Simulation summary

helvine (Mn4Be3Si3O12S) / rVV10 / B_0 115 GPa [experiment: bulk modulus = 111 GPa (helvite, single crystal, single-crystal compression)]
Ni2Ti4O (space group Fd-3m) / r2SCANh / B_0 178 GPa
cubic thallium manganese trichloride / DFT (PBE) / B_0 34 GPa
potassium iodide (KI) (space group Fm-3m) / DFT-LDA / B_0 16 GPa [experiment: bulk modulus = 11.7 GPa]